Computed values

GGA-PBE predicts that bcc Ag has an electronic DOS in a window of about ±0.2 eV centered on the Fermi energy of 0.288 states/eV per atom, a Fermi velocity averaged over the Fermi surface of 13.66 10⁵ m/s, a stiffness matrix element C11 of 84.67 GPa, a stiffness matrix element C12 of 93.76 GPa and a stiffness matrix element C44 of 54.08 GPa.
r²SCAN gives Li2O (space group Fm-3m, cubic) (at 6 GPa) (remark: doubtful) a hole effective mass mh* harmonically averaged over directions of 1.412 m0.
PBE+D3(BJ) gives alpha-ZnCl2 a crystal density of 3.080 g/cm3, an average nearest-neighbor distance of 2.287 Å, an a-axis lattice constant of 5.330 Å, a lattice parameter c of 10.34 Å and a minimum pair distance r_min around Zn sites of 2.287 Å. When it is measured, the density is 2.91 g/cm³ (α) and a = 5.398, c = 10.33 Å (α).
RPBE gives InFeO3 (space group R-3c, rhombohedral) an electronic DOS in a window of about ±0.2 eV centered on the Fermi energy of 0.598 states/eV per atom, an electron spin polarization in an energy window around EF of -51.60 % and a max. atomic spin moment ms of 2.286 Bohr magnetons.
GGA-PBE gives wurtzite MgTe (space group P63mc) (+3% biaxial strain in the (10-10) plane, other dimensions held) a wavenumber of the lowest-lying optical phonon at the Brillouin zone centre (negative if imaginary) of 43.22 cm^-1, an average high-frequency dielectric constant of 5.498 and an isotropically averaged refractive index n(λ → ∞) of 2.345.
GGA-PBE predicts that HfZrTi2O8 (space group C2/m, monoclinic) (+1% biaxial strain in the (100) plane) has a hole effective mass mh* harmonically averaged over directions of 1.931 m0.
GGA-PBE gives InGaAl2N4 (space group P-42m, tetragonal) (at 2.5 GPa) (remark: without LO-TO splitting) a highest Γ-point phonon frequency of 664 cm^-1.
GGA-PBEsol predicts that a 2D sheet of InSe (remark: doubtful) has a hole effective mass mh* harmonically averaged over directions of 3.642 m0.
GGA-PBEsol gives HfSnO4 (space group Cmmm, orthorhombic) (-0.5% biaxial strain in the (001) plane) an a-axis lattice constant of 6.752 Å, a lattice constant b of 6.801 Å, a lattice parameter c of 3.210 Å, a crystal density of 8.139 g/cm3, an average nearest-neighbor distance of 2.067 Å and a minimum distance from Hf to its nearest neighbors of 2.078 Å.
GGA-PBEsol predicts that β-quartz SiO2 (-3.6% biaxial strain in the (11-20) plane) has a ΔE vs. the undeformed cell of 22.62 meV per atom and an average in-plane stress (tensile positive) of -7.200 GPa.
GGA-PBE predicts that MnP-type ZrTe (space group Pnma, orthorhombic) (+0.5% uniaxial strain along [100]) has an electronic DOS in a window of about ±0.2 eV centered on the Fermi energy of 0.403 states/eV per atom, a ΔE vs. the undeformed cell of 0.070 meV per atom and a stress along the uniaxial loading direction (positive for tension) of 0.304 GPa.
GGA-PBEsol predicts that Zn6SeS2Te3 (space group P31m, trigonal) (remark: without LO-TO splitting) has a highest Γ-point phonon frequency of 301 cm^-1.